Simulation summary

DFT (r2SCAN) run on NiPt6Ag [P4/mmm, tetragonal] finished: number of electrons in occupied 3d states per Ni atom = 8.7, occupied Ni 3d band center relative to the Fermi level = -2.08 eV, number of electrons in occupied 5d states per Pt atom = 9.0, occupied Pt 5d band center relative to the Fermi level = -3.33 eV, number of electrons in occupied 4d states per Ag atom = 9.8, occupied Ag 4d band center relative to the Fermi level = -4.48 eV
DFT (r2SCAN) run on tau-boride Hf2Co21B6 finished: number of electrons in occupied 5d states per Hf atom = 3.2, occupied Hf 5d band center relative to the Fermi level = -3.02 eV, number of electrons in occupied 3d states per Co atom = 7.8, occupied Co 3d band center relative to the Fermi level = -2.57 eV, number of electrons in occupied 2p states per B atom = 2.9, occupied B 2p band center relative to the Fermi level = -4.60 eV
DFT (r2SCAN) run on Sc6In2ON [Fm-3m, cubic] finished: number of electrons in occupied 2p states per O atom = 5.0, occupied O 2p band center relative to the Fermi level = -6.91 eV, number of electrons in occupied 2p states per N atom = 4.2, occupied N 2p band center relative to the Fermi level = -4.77 eV
r2SCAN+U run on BiMn3(BO3)4 [C2, monoclinic] finished: number of electrons in occupied 2p states per B atom = 1.0, centre of gravity of the occupied B 2p states with respect to the top of the valence band = -5.48 eV, number of electrons in occupied 2p states per O atom = 5.0, centre of gravity of the occupied O 2p states with respect to the top of the valence band = -3.89 eV
DFT (r2SCAN) run on La2Ru3Al [P63/mmc, hexagonal] finished: number of electrons in occupied 3p states per Al atom = 1.9, occupied Al 3p band center relative to the Fermi level = -2.87 eV
DFT (r2SCAN) run on Zr2ZnSb [P21/m, monoclinic] finished: number of electrons in occupied 5p states per Sb atom = 3.8, occupied Sb 5p band center relative to the Fermi level = -3.77 eV
DFT (r2SCAN) run on Y2Pt3AuGa4 [P-4m2, tetragonal] finished: number of electrons in occupied 4s states per Ga atom = 1.2, occupied Ga 4s band center relative to the Fermi level = -7.09 eV, number of electrons in occupied 4p states per Ga atom = 2.3, occupied Ga 4p band center relative to the Fermi level = -3.50 eV
DFT (r2SCAN) run on Sc4Ir2PdGa [R-3m, rhombohedral] finished: number of electrons in occupied 3d states per Sc atom = 1.8, occupied Sc 3d band center relative to the Fermi level = -2.64 eV, number of electrons in occupied 5d states per Ir atom = 8.1, occupied Ir 5d band center relative to the Fermi level = -2.91 eV, number of electrons in occupied 4d states per Pd atom = 9.3, occupied Pd 4d band center relative to the Fermi level = -3.75 eV
DFT (r2SCAN) run on PdGeTeO6 [P-31c] finished: number of electrons in occupied 5s states per Te atom = 0.8, centre of gravity of the occupied Te 5s states with respect to the top of the valence band = -10.45 eV, number of electrons in occupied 5p states per Te atom = 1.3, centre of gravity of the occupied Te 5p states with respect to the top of the valence band = -6.18 eV, number of electrons in occupied 2p states per O atom = 5.0, centre of gravity of the occupied O 2p states with respect to the top of the valence band = -3.53 eV
DFT (r2SCAN) run on EuCu4Ga [Cmmm, orthorhombic] finished: number of electrons in occupied 4s states per Ga atom = 1.3, occupied Ga 4s band center relative to the Fermi level = -6.86 eV, number of electrons in occupied 4p states per Ga atom = 2.7, occupied Ga 4p band center relative to the Fermi level = -3.09 eV
DFT (r2SCAN) run on Zr3Ru2Pd [P4/mmm] finished: number of electrons in occupied 4d states per Zr atom = 2.9, occupied Zr 4d band center relative to the Fermi level = -2.82 eV, number of electrons in occupied 4d states per Ru atom = 7.4, occupied Ru 4d band center relative to the Fermi level = -2.82 eV, number of electrons in occupied 4d states per Pd atom = 9.2, occupied Pd 4d band center relative to the Fermi level = -3.78 eV
DFT (r2SCAN) run on Ni8PtAs2 [Cm, monoclinic] finished: number of electrons in occupied 4p states per As atom = 3.7, occupied As 4p band center relative to the Fermi level = -5.56 eV
DFT (r2SCAN) run on Ca2PdInO6 [P21/c, monoclinic] finished: number of electrons in occupied 2p states per O atom = 5.0, occupied O 2p band center relative to the Fermi level = -2.01 eV
DFT (r2SCAN) run on RbNa3Cu2P2 [Pm] finished: number of electrons in occupied 4p states per Rb atom = 6.0, centre of gravity of the occupied Rb 4p states with respect to the top of the valence band = -11.77 eV, number of electrons in occupied 3d states per Cu atom = 9.8, centre of gravity of the occupied Cu 3d states with respect to the top of the valence band = -2.37 eV, number of electrons in occupied 3p states per P atom = 4.6, centre of gravity of the occupied P 3p states with respect to the top of the valence band = -1.89 eV
DFT (r2SCAN) run on Zr2ON2 [Pnma, orthorhombic] finished: number of electrons in occupied 4d states per Zr atom = 2.0, centre of gravity of the occupied Zr 4d states with respect to the top of the valence band = -3.59 eV, number of electrons in occupied 2p states per O atom = 4.9, centre of gravity of the occupied O 2p states with respect to the top of the valence band = -3.86 eV, number of electrons in occupied 2p states per N atom = 4.1, centre of gravity of the occupied N 2p states with respect to the top of the valence band = -2.74 eV
r2SCAN+rVV10 run on AcInSe3 [C2/m] finished: number of electrons in occupied 4p states per Se atom = 4.6, centre of gravity of the occupied Se 4p states with respect to the top of the valence band = -1.95 eV
DFT (r2SCAN) run on Ba2Ir2Ge2B [C2/m, monoclinic] finished: number of electrons in occupied 4p states per Ge atom = 3.2, occupied Ge 4p band center relative to the Fermi level = -2.94 eV, number of electrons in occupied 2p states per B atom = 2.5, occupied B 2p band center relative to the Fermi level = -3.44 eV
DFT (r2SCAN) run on Ti2Pt2Cu [P4/mbm] finished: number of electrons in occupied 3d states per Ti atom = 2.9, occupied Ti 3d band center relative to the Fermi level = -2.51 eV, number of electrons in occupied 5d states per Pt atom = 8.9, occupied Pt 5d band center relative to the Fermi level = -4.40 eV, number of electrons in occupied 3d states per Cu atom = 9.8, occupied Cu 3d band center relative to the Fermi level = -2.49 eV
DFT (r2SCAN) run on Sc2RhAl [P4/mmm, tetragonal] finished: number of electrons in occupied 3d states per Sc atom = 1.8, occupied Sc 3d band center relative to the Fermi level = -2.23 eV, number of electrons in occupied 4d states per Rh atom = 8.4, occupied Rh 4d band center relative to the Fermi level = -2.90 eV, number of electrons in occupied 3p states per Al atom = 2.5, occupied Al 3p band center relative to the Fermi level = -2.52 eV
r2SCAN+rVV10 run on C6H14Mo2N2O8S4Zn [P21, monoclinic] finished: number of electrons in occupied 2p states per N atom = 3.9, centre of gravity of the occupied N 2p states with respect to the top of the valence band = -5.70 eV, number of electrons in occupied 1s states per H atom = 0.5, centre of gravity of the occupied H 1s states with respect to the top of the valence band = -6.46 eV, number of electrons in occupied 3d states per Zn atom = 10, centre of gravity of the occupied Zn 3d states with respect to the top of the valence band = -5.48 eV
DFT (r2SCAN) run on NiPt5Sb [P4/mmm] finished: number of electrons in occupied 3d states per Ni atom = 8.6, occupied Ni 3d band center relative to the Fermi level = -2.39 eV, number of electrons in occupied 5d states per Pt atom = 9.0, occupied Pt 5d band center relative to the Fermi level = -3.31 eV, number of electrons in occupied 5s states per Sb atom = 1.6, occupied Sb 5s band center relative to the Fermi level = -10.45 eV
r2SCAN+rVV10 run on RbK2BiI6 [R3, rhombohedral] finished: number of electrons in occupied 6p states per Bi atom = 2.2, number of electrons in occupied 5p states per I atom = 5.5, centre of gravity of the occupied I 5p states with respect to the top of the valence band = -0.74 eV
r2SCAN+rVV10 run on K5AgO2Se [P4/mmm, tetragonal] finished: number of electrons in occupied 3p states per K atom = 6.0, centre of gravity of the occupied K 3p states with respect to the top of the valence band = -13.53 eV, number of electrons in occupied 4d states per Ag atom = 9.6, centre of gravity of the occupied Ag 4d states with respect to the top of the valence band = -3.51 eV, number of electrons in occupied 2p states per O atom = 5.3, centre of gravity of the occupied O 2p states with respect to the top of the valence band = -1.33 eV
DFT (r2SCAN) run on Pb2HoAl3O8 [Pn-3m] finished: number of electrons in occupied 6s states per Pb atom = 1.8, centre of gravity of the occupied Pb 6s states with respect to the top of the valence band = -5.40 eV, number of electrons in occupied 6p states per Pb atom = 0.9, centre of gravity of the occupied Pb 6p states with respect to the top of the valence band = -2.31 eV, number of electrons in occupied 5d states per Ho atom = 1.1, centre of gravity of the occupied Ho 5d states with respect to the top of the valence band = -2.41 eV
DFT (r2SCAN) run on Ba2MgIr4Ge4 [Cmcm, orthorhombic] finished: number of electrons in occupied 5p states per Ba atom = 6.0, occupied Ba 5p band center relative to the Fermi level = -13.37 eV, number of electrons in occupied 5d states per Ir atom = 8.2, occupied Ir 5d band center relative to the Fermi level = -2.76 eV, number of electrons in occupied 4s states per Ge atom = 1.5, occupied Ge 4s band center relative to the Fermi level = -8.93 eV
DFT (r2SCAN) run on La2PdPt [Amm2] finished: number of electrons in occupied 5d states per La atom = 2.1, occupied La 5d band center relative to the Fermi level = -2.44 eV, number of electrons in occupied 4f states per La atom = 0.2, occupied La 4f band center relative to the Fermi level = -2.44 eV, number of electrons in occupied 4d states per Pd atom = 9.2, occupied Pd 4d band center relative to the Fermi level = -3.39 eV
DFT (r2SCAN) run on La2MgIn8 [P4/mmm] finished: number of electrons in occupied 5p states per In atom = 1.9, occupied In 5p band center relative to the Fermi level = -2.60 eV
r2SCAN+rVV10 run on C6H4Cl2N2O [C2/c, monoclinic] finished: number of electrons in occupied 2p states per N atom = 3.5, centre of gravity of the occupied N 2p states with respect to the top of the valence band = -4.85 eV, number of electrons in occupied 3p states per Cl atom = 5.0, centre of gravity of the occupied Cl 3p states with respect to the top of the valence band = -3.51 eV
DFT (r2SCAN) run on Ag2Zn [C2/m, monoclinic] finished: number of electrons in occupied 4d states per Ag atom = 9.9, occupied Ag 4d band center relative to the Fermi level = -5.02 eV, number of electrons in occupied 3d states per Zn atom = 10, occupied Zn 3d band center relative to the Fermi level = -7.80 eV
DFT (r2SCAN) run on Ir3Zn8 [C2/m, monoclinic] finished: number of electrons in occupied 5d states per Ir atom = 8.6, occupied Ir 5d band center relative to the Fermi level = -2.76 eV, number of electrons in occupied 3d states per Zn atom = 10, occupied Zn 3d band center relative to the Fermi level = -7.58 eV
DFT (r2SCAN) run on ScRhAuZn [F-43m, cubic] finished: number of electrons in occupied 3d states per Sc atom = 1.9, occupied Sc 3d band center relative to the Fermi level = -2.85 eV, number of electrons in occupied 4d states per Rh atom = 8.6, occupied Rh 4d band center relative to the Fermi level = -2.26 eV, number of electrons in occupied 5d states per Au atom = 9.6, occupied Au 5d band center relative to the Fermi level = -5.45 eV
DFT (r2SCAN) run on K3LuGe2O7 [P63/mmc] finished: number of electrons in occupied 4s states per Ge atom = 0.5, centre of gravity of the occupied Ge 4s states with respect to the top of the valence band = -6.73 eV, number of electrons in occupied 4p states per Ge atom = 1.0, centre of gravity of the occupied Ge 4p states with respect to the top of the valence band = -3.55 eV, number of electrons in occupied 2p states per O atom = 5.1, centre of gravity of the occupied O 2p states with respect to the top of the valence band = -1.75 eV